formula  symmetry  theory  average volume per atom [A^3/atom]
YSc2GaN4  R-3m  MACE-MPA-0 (machine-learned potential)  11.8